Computed values

Crystal & Space group & Functional & Heat of formation [eV per atom] \\
\hline
RaPdBr$_6$ & R$\bar{3}$m, no. 166 & HSE06 & -1.10 \\
Sc3Zn2In & P4/mmm & r2SCAN & -0.47 \\
Sr$_2$CoIrIn$_4$ & Amm2, no. 38 & LDA & -0.32 \\
TiNb$_2$Si$_2$C$_5$ & P3m1, no. 156 & SevenNet-0 (machine-learned potential) & -0.14 \\